Within optB86b-vdW, the (100) PdNiGe2 surface (No. 31) (5.3 Å film) is found to have a DOS near EF (about ±0.2 eV) of 0.416 states/eV per atom. Within DFT-r2SCAN, a (001) film of CrB (about 7 Å thick, with W for the outermost Cr) (remark: doubtful) is found to have a DOS near EF (about ±0.2 eV) of 0.695 states/eV per atom. Within DFT-PBE, In2PSb (R3m) is found to have a DOS near EF (about ±0.2 eV) of 0.059 states/eV per atom. Within PBE+D3(BJ), the (11-20) InAgAu3 surface (No. 156) (6.9 Å film) (remark: doubtful) is found to have a DOS near EF (about ±0.2 eV) of 0.404 states/eV per atom.